| Compound | Symmetry | System | Method | Remark | Computed smallest valence-to-conduction band gap at the same k-point [eV] |
|---|---|---|---|---|---|
| Ba2ZnAsSb | P21/m, monoclinic | (010) slab, 11.5 Å slab | HSE06 hybrid DFT | - | 1.232 |
| AgCdAlTe3 | Cm, monoclinic | (010) slab, 11.1 Å slab | HSE06 hybrid DFT | - | 2.359 |
| SrBi2O6 | P-31m, trigonal | - | HSE06@PBE | - | 2.897 |
| Rb2PdF3Cl | Amm2, orthorhombic | - | HSE06 hybrid DFT | - | 3.799 |
| tetragonal cesium pertechnetate | - | (100) slab, 9.0 Å slab | HSE06 hybrid DFT | - | 4.655 |
| PbZnSe2 | P63mc, hexagonal | - | r2SCAN-L | - | 1.438 |
| NaAgIn2Te4 | I-42m, tetragonal | - | HSE06 hybrid DFT | - | 1.060 |
| hafnium germanate | I41/amd, tetragonal | - | HSE12s | - | 6.709 |
| TaMoO4 | I41md, tetragonal | (100) slab, 6.9 Å slab | HISS | - | 0.867 |
| HfTiSe3Te | Pm, monoclinic | - | HISS | doubtful | 0.451 |
| Mg2CdTe3 | Cc, monoclinic | (010) slab, 6.8 Å slab | TASK | - | 3.394 |
| SrN6 | Fddd | (010) surface, 8.6 Å film | r2SCAN meta-GGA | - | 4.062 |